First-principles data

crystal	symmetry	theory	theoretical energy gap [eV]
cubic anhydrous zinc sulfate (ZnSO4)	F-43m	hybrid DFT (HSE06)	6.5
SrPdAl	Pbcm	DFT (r2SCAN)	0.0